DFT results

When tetragonal SrSnO2 (P4mm) is calculated with rev-vdW-DF2 (remark: without LO-TO splitting), the highest Γ-point phonon frequency is 363 cm-1.